Calculated properties

| formula | symmetry | case | functional | result |
|---|---|---|---|---|
| InTe | Fm-3m | -1% uniaxial strain along [111] | HSE06 | DOS near EF (about ±0.2 eV) 0.457 states/eV per atom; mean carrier speed at the Fermi energy 9.879 10⁵ m/s; ΔE vs. the undeformed cell 0.382 meV per atom; tension-positive uniaxial stress -0.308 GPa |
| La₂ZnSi | Amm2 | - | HSE12 | DOS near EF (about ±0.2 eV) 0.549 states/eV per atom; mean carrier speed at the Fermi energy 2.771 10⁵ m/s |
| PdCu | R3̄m | on the lattice of PdAg | HISS | DOS near EF (about ±0.2 eV) 0.337 states/eV per atom; mean carrier speed at the Fermi energy 8.304 10⁵ m/s |
| YNi₂Ga₂C | P4/mmm | - | HSE06 | DOS near EF (about ±0.2 eV) 0.305 states/eV per atom; isotropic shear modulus μ (Hill approximation) 79.68 GPa; Young's modulus E in the Hill approximation 202.5 GPa; elastic constant C11 256.1 GPa; elastic constant C12 102.5 GPa; elastic constant C13 93.93 GPa |